pristine ruthenium (0001) substrate, surface Ru atom (bonded to H and 9 Ru; level with the adsorbate-free surface's top heavy atom; one of 2 alike) beside reacted RuCp2 (split into C10H9Ru (on Ru) and H (on Ru)), coverage 0.99 × 10¹⁴ cm⁻² / r²SCAN ΔSCF on r²SCAN+rVV10 geometries (remark: its lab check passed, but had no case like this; other products may be lower) / core-level Ru 3d5/2 binding energy (from the Fermi level, calibrated to one measured line) 279.64 eV / core-level Ru 3d5/2 binding-energy shift (relative to the substrate's own line) -0.36 eV / initial-state part of the Ru 3d5/2 shift (relative to the substrate's own line) -0.28 eV / final-state (screening) part of the Ru 3d5/2 shift (relative to the substrate's own line) -0.08 eV